First-principles data

At the r²SCAN+rVV10 level, MeOH adsorbed on amorphous Si3N4 with 4.3 NH2 and 4.3 NH per nm² (coverage 0.86 per nm², intact) (remark: one small patch, and a learned potential made the glass; the surface is metastable, as it has a lower form) shows a q_ads (Bader, net) of -0.05 e and an adsorption-induced change in vacuum level, ΔE_vac of 0.11 eV.
According to rev-vdW-DF2, Ta(CH2) on the Si-terminated (10-12) surface of TaSi2 has a total net Bader charge summed over the adsorbate atoms of -0.08 e, a work function change upon adsorption at one adsorbate per 1.53 nm² of -0.28 eV and a maximum harmonic vibrational wavenumber of the adsorbate of 2997 cm-1.
According to rev-vdW-DF2, SiCl2SiCl3 adsorbed on Si-terminated tetragonal WSi2(112) (remark: some starts fell apart, so it may be short-lived) has a total net Bader charge summed over the adsorbate atoms of -0.27 e, a work function change upon adsorption at one adsorbate per 1.24 nm² of 0.37 eV and a maximum harmonic vibrational wavenumber of the adsorbate of 573 cm-1.
According to rev-vdW-DF2, Rh(cyclo[CCHCHCHCH])* on Rh(211) has a total net Bader charge summed over the adsorbate atoms of -0.23 e, a work function change upon adsorption at one adsorbate per 1.07 nm² of -0.56 eV and a maximum harmonic vibrational wavenumber of the adsorbate of 3107 cm-1.
According to r²SCAN+rVV10, Ga2Cl6 adsorbate on the clean (111) surface of copper (molecularly adsorbed at 1.14 per nm²) (remark: partly dissociated, with a bond stretched by over 18%; at best metastable, as a reacted form is lower in r2SCAN+rVV10) has a q_ads (Bader, net) of -0.88 e and a work function shift upon adsorption of 0.37 eV.
According to rev-vdW-DF2, a SiC adsorbate on γ-phase TiAl(110) with Al termination has a total net Bader charge summed over the adsorbate atoms of -2.88 e, a work function change upon adsorption at one adsorbate per 1.37 nm² of 0.10 eV and a maximum harmonic vibrational wavenumber of the adsorbate of 626 cm-1.
At the rev-vdW-DF2 level, CH3N(CH2)CH2(ads) on IrAl(110) with Al/Ir termination shows a total net Bader charge summed over the adsorbate atoms of -0.58 e, a work function change upon adsorption at one adsorbate per 1.02 nm² of -0.81 eV and a maximum harmonic vibrational wavenumber of the adsorbate of 3024 cm-1.
According to rev-vdW-DF2, Al(CH3)3Cl adsorbed on Co(0001) (remark: a bond is so stretched that an adsorbate may be little more than its pieces; some starts fell apart, so it may be short-lived) has a total net Bader charge summed over the adsorbate atoms of -0.24 e, a work function change upon adsorption at one adsorbate per 0.85 nm² of -0.68 eV and a maximum harmonic vibrational wavenumber of the adsorbate of 3010 cm-1.